Calculated properties

Calculations on the reaction O-H* + Ti(C5Me5)(OMe)3 → O-Ti(OMe)3* + C5Me5H (first ligand exchange) on anatase TiO2(001) surface hydroxylated with 4.7 singly coordinated (terminal) OH per nm² (1.28 nm² supercell) with r2SCAN+rVV10 yield a transition-state interatomic distance of the H–C bond made in the reaction of 1.28 Å, a transition-state interatomic distance of the Ti–O bond made in the reaction of 2.49 Å, a TS bond length of the O–H bond that is cleaved of 1.37 Å, a TS bond length r(Ti–C), shortest of 5 bonds broken in the reaction of 2.47 Å, a TS bond length r(Ti–C), longest of 5 bonds broken in the reaction of 2.56 Å and a lower bound on the TS imaginary frequency of 540 1/cm.
Calculations on the reaction AsH2C(CH3)3(g) + CH3* → AsHC(CH3)3* + CH4(g) (exchange with a surface group; the molecule's H atom bonds to the surface group's C atom, and the rest of the molecule stays on the surface) at a surface Al atom on otherwise bare AlAs(110) (next to an H-covered As atom, in-plane cell area 1.36 nm²) with r2SCAN+rVV10 yield a transition-state interatomic distance of the H–C bond made in the reaction of 1.42 Å, a TS bond length of the As–H bond that is cleaved of 1.85 Å, a TS bond length of the Al–C bond that is cleaved of 2.10 Å and a lower bound on the TS imaginary frequency of 1088 1/cm.
With r2SCAN+rVV10, we obtain for the reaction O-H* + MnCp2 → O-Mn(C5H5)* + CpH (first ligand exchange) on α-cristobalite SiO2(101) with 4.9 single silanols per nm² (1.63 nm² cell) a transition-state interatomic distance of the H–C bond made in the reaction of 1.38 Å, a transition-state interatomic distance of the Mn–O bond made in the reaction of 2.07 Å, a TS bond length of the O–H bond that is cleaved of 1.27 Å, a TS bond length r(Mn–C), shortest of 5 bonds broken in the reaction of 2.35 Å, a TS bond length r(Mn–C), longest of 5 bonds broken in the reaction of 3.12 Å and a lower bound on the TS imaginary frequency of 1059 1/cm.